gaseous AlMe(NH3)⁺, doublet, cation of: ammine(methyl)aluminium; ωB97X-D3(BJ); Hirshfeld charge on the Al atom: 0.63 e; Hirshfeld charge on the methyl ligand: -0.06 e; Hirshfeld charge on the ammine ligand: 0.42 e; Hirshfeld spin population on the Al atom: 0.77; Hirshfeld spin population on the methyl ligand: 0.16; Hirshfeld spin population on the ammine ligand: 0.07
gaseous AlMe2(OiPr)⁻, doublet, anion of: isopropoxodimethylaluminium (DMAI); ωB97X-D3(BJ) (remark: the ion is at best metastable); Hirshfeld charge on the Al atom: 0.12 e; Hirshfeld charge on each methyl ligand: -0.34 e; Hirshfeld charge on the isopropoxo ligand: -0.43 e; Hirshfeld spin population on the Al atom: 0.73; lowest Hirshfeld spin population on one methyl ligand: 0.08; highest Hirshfeld spin population on one methyl ligand: 0.10
gaseous AlMe3, name: trimethylaluminium (TMA); ωB97X-D3(BJ); Hirshfeld charge on the Al atom: 0.59 e; Hirshfeld charge on each methyl ligand: -0.20 e
gaseous AlH(NMe2)⁺, singlet, cation of: (dimethylamido)hydridoaluminium; ωB97X-D3(BJ); Hirshfeld charge on the Al atom: 0.97 e; Hirshfeld charge on the lone H on the central Al: -0.04 e; Hirshfeld charge on the dimethylamido ligand: 0.07 e
gaseous AlMe2(OMe), name: methoxodimethylaluminium; ωB97X-D3(BJ); Hirshfeld charge on the Al atom: 0.62 e; Hirshfeld charge on each methyl ligand: -0.17 e; Hirshfeld charge on the methoxo ligand: -0.26 e
gaseous Al(OH)⁺, doublet, cation of: hydroxoaluminium; ωB97X-D3(BJ); Hirshfeld charge on the Al atom: 1.10 e; Hirshfeld charge on the hydroxo ligand: -0.10 e; Hirshfeld spin population on the Al atom: 0.95; Hirshfeld spin population on the hydroxo ligand: 0.05
gaseous AlMeI2⁺, doublet, cation of: diiodo(methyl)aluminium; ωB97X-D3(BJ); Hirshfeld charge on the Al atom: 0.59 e; Hirshfeld charge on the methyl ligand: -0.01 e; Hirshfeld charge on each I atom: 0.21 e; Hirshfeld spin population on the Al atom: 0.01; Hirshfeld spin population on the methyl ligand: 0.00; Hirshfeld spin population on each I atom: 0.50
gaseous AlMe(NHtBu), name: (tert-butylamido)(methyl)aluminium; ωB97X-D3(BJ); Hirshfeld charge on the Al atom: 0.35 e; Hirshfeld charge on the methyl ligand: -0.18 e; Hirshfeld charge on the tert-butylamido ligand: -0.17 e; Hirshfeld spin population on the Al atom: 0.78; Hirshfeld spin population on the methyl ligand: 0.12; Hirshfeld spin population on the tert-butylamido ligand: 0.10